With DD-RSH-CAM, we obtain for gold in an interstitial position (Au_i) in ZrO2 (Pca21, orthorhombic) (remark: the guest may have taken a host atom's site) a distance from the Au atom to its nearest neighbour, O (charge -1) of 2.35 Å.

With DD-RSH-CAM, we obtain for gold in an interstitial position (Au_i) in alpha-Al2O3 (R-3c, rhombohedral) a distance from the Au atom to its nearest neighbour, O (charge -1) of 2.22 Å.

With DD-RSH-CAM, we obtain for a substitutional gold impurity at the indium site (Au_In) in bixbyite In2O3 (Ia-3, cubic) (lattice site of multiplicity 8 and Wyckoff letter a, bonded to 6 O, bond lengths averaging 2.18 Å) (remark: this charge state isn't settled) a distance from the Au atom to its nearest neighbour, O (charge +2) of 1.99 Å, a displacement of the Au atom from the lattice site (charge +2) of 0.01 Å, a distance from the Au atom to its nearest neighbour, O (charge +1) of 2.02 Å, a displacement of the Au atom from the lattice site (charge +1) of 0.00 Å, a distance from the Au atom to its nearest neighbour, O (charge 0) of 2.03 Å and a displacement of the Au atom from the lattice site (charge 0) of 0.00 Å.

Calculations on a substitutional gold impurity at the hafnium site (Au_Hf) in HfO2 (Pca21, orthorhombic) with DD-RSH-CAM yield a distance from the Au atom to its nearest neighbour, O (charge +1) of 1.96 Å, a displacement of the Au atom from the lattice site (charge +1) of 0.33 Å, a distance from the Au atom to its nearest neighbour, O (charge 0) of 1.98 Å, a displacement of the Au atom from the lattice site (charge 0) of 0.29 Å, a distance from the Au atom to its nearest neighbour, O (charge -1) of 1.97 Å and a displacement of the Au atom from the lattice site (charge -1) of 0.25 Å.

Calculations on Au on Zr's site in HfZrO4 (P-1) (an ordered alloy) with DD-RSH-CAM yield a distance from the Au atom to its nearest neighbour, O (charge -3) of 2.05 Å and a displacement of the Au atom from the lattice site (charge -3) of 0.93 Å.

With HSE, we obtain for a substitutional gold impurity at the zinc site (Au_Zn) in ZnO a distance from the Au atom to its nearest neighbour, O (charge +1) of 1.99 Å, a displacement of the Au atom from the lattice site (charge +1) of 0.51 Å, a distance from the Au atom to its nearest neighbour, O (charge 0) of 2.03 Å, a displacement of the Au atom from the lattice site (charge 0) of 0.56 Å, a distance from the Au atom to its nearest neighbour, O (charge -1) of 2.05 Å and a displacement of the Au atom from the lattice site (charge -1) of 0.72 Å.

Calculations on a substitutional gold impurity at the gallium site (Au_Ga) in corundum-type Ga2O3 with HSE yield a distance from the Au atom to its nearest neighbour, O (charge +2) of 1.98 Å, a displacement of the Au atom from the lattice site (charge +2) of 0.16 Å, a distance from the Au atom to its nearest neighbour, O (charge +1) of 1.99 Å, a displacement of the Au atom from the lattice site (charge +1) of 0.11 Å, a distance from the Au atom to its nearest neighbour, O (charge 0) of 2.08 Å and a displacement of the Au atom from the lattice site (charge 0) of 0.00 Å.

With DD-RSH-CAM, we obtain for a substitutional gold impurity at the indium site (Au_In) in GaInZnO4 (R3m, rhombohedral) a distance from the Au atom to its nearest neighbour, O (charge -1) of 2.19 Å, a displacement of the Au atom from the lattice site (charge -1) of 0.05 Å, a distance from the Au atom to its nearest neighbour, O (charge -2) of 2.08 Å and a displacement of the Au atom from the lattice site (charge -2) of 1.02 Å.

Calculations on a substitutional gold impurity at the titanium site (Au_Ti) in anatase TiO2 (I41/amd, tetragonal) with HSE (remark: this charge state isn't settled) yield a distance from the Au atom to its nearest neighbour, O (charge +3) of 1.95 Å, a displacement of the Au atom from the lattice site (charge +3) of 0.14 Å, a distance from the Au atom to its nearest neighbour, O (charge +1) of 1.96 Å, a displacement of the Au atom from the lattice site (charge +1) of 0.00 Å, a distance from the Au atom to its nearest neighbour, O (charge -1) of 1.93 Å and a displacement of the Au atom from the lattice site (charge -1) of 0.75 Å.

Calculations on Au on Si's site in alpha-quartz SiO2 (P3221) with DD-RSH-CAM (remark: this charge state isn't settled) yield a distance from the Au atom to its nearest neighbour, O (charge +3) of 1.86 Å, a displacement of the Au atom from the lattice site (charge +3) of 1.69 Å, a distance from the Au atom to its nearest neighbour, O (charge +2) of 1.88 Å, a displacement of the Au atom from the lattice site (charge +2) of 1.69 Å, a distance from the Au atom to its nearest neighbour, O (charge 0) of 1.89 Å and a displacement of the Au atom from the lattice site (charge 0) of 0.20 Å.

With r²SCAN, we obtain for a substitutional gold impurity at the yttrium site (Au_Y) in cubic Y2O3 (Wyckoff position 24d, coordinated by 6 O at an average distance of 2.28 Å) a distance from the Au atom to its nearest neighbour, O (charge +1) of 2.03 Å, a displacement of the Au atom from the lattice site (charge +1) of 0.11 Å, a distance from the Au atom to its nearest neighbour, O (charge -2) of 2.03 Å and a displacement of the Au atom from the lattice site (charge -2) of 1.19 Å.

With DD-RSH-CAM, we obtain for interstitial Au in rutile SnO2 (P42/mnm) a distance from the Au atom to its nearest neighbour, O (charge +4) of 1.93 Å, a distance from the Au atom to its nearest neighbour, O (charge +3) of 1.94 Å, a distance from the Au atom to its nearest neighbour, O (charge +2) of 1.98 Å and a distance from the Au atom to its nearest neighbour, O (charge +1) of 1.98 Å.